Task: estimate the GGA-PBEsol result for Rh2PdAl3 (P4/mmm).
Answer: formation energy -1.01 eV per atom

Q: What does DFT-LDA give for As at the N position (As<sub>N</sub>) (next to 1 Ta and 5 Zr) in N<sub>6</sub>TaZr<sub>5</sub> (Pm, monoclinic) (1 in 12)?
A: The DOS within ~0.4 eV of E<sub>F</sub> is 0.343 states/eV per atom.

Q: What does optB88-vdW give for ordered K<sub>2.5</sub>Li<sub>0.5</sub>Sb (R-3m, rhombohedral)?
A: The formation energy is -0.58 eV per atom.

Task: estimate the r²SCAN result for the LaNi<sub>3</sub>Zn<sub>2</sub> (1 1 0) surface (Cmcm, orthorhombic) (6.1 Å film).
Answer: γ<sub>surf</sub> 1.36 J/m^2